DFT results

According to PBEsol, Cl2HgI2Pb2 (Cm, #8) has an average electronic part of the relative permittivity of 5.859 and a n_avg (long-wavelength limit, mean over directions) of 2.421.
At the r2SCAN level, S2SeZn3 (R3m, #160) shows a formation enthalpy of -0.9 eV atom⁻¹.